Bi<sub>4</sub>Sb<sub>2</sub>SeTe<sub>8</sub> (P3m1, No. 156), Bi<sub>Sb</sub><sup>×</sup> (site 2 of 2), 45-atom cell | r²SCAN+D3(BJ) | average outward displacement of the defect's nearest neighbors: 0.054 Å | maximum host-atom displacement Δr<sub>max</sub>: 0.080 Å
MgPd2As (Pnma), neutral Mg vacancy, 32-atom cell | DFT-r2SCAN | average outward displacement of the defect's nearest neighbors: 0.016 Å | maximum host-atom displacement Δr<sub>max</sub>: 0.149 Å
Fe<sub>8</sub>Mo<sub>3</sub>Sc (P3m1, No. 156), V<sub>Mo</sub><sup>×</sup> (next to 12 Fe and 4 Mo), 36-atom cell | DFT-r2SCAN (remark: doubtful) | average outward displacement of the defect's nearest neighbors: -0.021 Å | maximum host-atom displacement Δr<sub>max</sub>: 0.078 Å
AuGa<sub>3</sub>Ni<sub>4</sub> (P4/mmm, No. 123), Au<sub>Ga</sub><sup>×</sup> (site 1 of 3), 32-atom cell | DFT-r2SCAN | average outward displacement of the defect's nearest neighbors: 0.106 Å | maximum host-atom displacement Δr<sub>max</sub>: 0.110 Å
IrNi3Si2 (Pmc21), neutral Si vacancy (next to 1 Ir and 8 Ni), 24-atom cell | DFT-r2SCAN | average outward displacement of the defect's nearest neighbors: 0.006 Å | maximum host-atom displacement Δr<sub>max</sub>: 0.211 Å
Al<sub>4</sub>HfNi<sub>2</sub>Zn (I4/mmm, No. 139), Ni<sub>Zn</sub><sup>×</sup>, 32-atom cell | DFT-r2SCAN | average outward displacement of the defect's nearest neighbors: -0.033 Å | maximum host-atom displacement Δr<sub>max</sub>: 0.052 Å
AlFe<sub>3</sub>N<sub>4</sub> (R3m, No. 160), V<sub>Al</sub><sup>×</sup>, 32-atom cell | DFT-PBEsol | average outward displacement of the defect's nearest neighbors: 0.138 Å | maximum host-atom displacement Δr<sub>max</sub>: 0.213 Å
PbSSnTe (P-1, No. 2), V<sub>Te</sub><sup>×</sup> (next to 2 Pb and 4 Sn), 32-atom cell | DFT-r2SCAN | average outward displacement of the defect's nearest neighbors: -0.201 Å | maximum host-atom displacement Δr<sub>max</sub>: 0.770 Å
Cr<sub>3</sub>Ge<sub>2</sub>Hf (P6<sub>3</sub>/mmc, No. 194), V<sub>Cr</sub><sup>×</sup> (7-fold site), 36-atom cell | DFT-PBEsol (remark: doubtful) | average outward displacement of the defect's nearest neighbors: -0.146 Å | maximum host-atom displacement Δr<sub>max</sub>: 0.266 Å
Y3Rh9Sn3Si2 (P-62m), neutral Si vacancy, 34-atom cell | DFT-r2SCAN | average outward displacement of the defect's nearest neighbors: 0.042 Å | maximum host-atom displacement Δr<sub>max</sub>: 0.235 Å
IrNbNi<sub>4</sub> (F-43m, No. 216), Nb<sub>Ir</sub><sup>×</sup>, 24-atom cell | DFT-PBEsol | average outward displacement of the defect's nearest neighbors: 0.014 Å | maximum host-atom displacement Δr<sub>max</sub>: 0.124 Å
PbCdSeTe (R3m), neutral Se-on-Pb antisite, 28-atom cell | DFT-PBEsol | average outward displacement of the defect's nearest neighbors: -0.013 Å | maximum host-atom displacement Δr<sub>max</sub>: 0.209 Å